Computed values

PBEsol gives a (110) film of NbNi2Sn (about 11 Å thick, with Al for the outermost Sn) an average nearest-neighbour interatomic distance of 2.507 Å, a geometric thickness (center to center of the outermost atoms) of 8.649 Å and a distance from a substituent to the closest unsubstituted atom of the slab of 2.469 Å.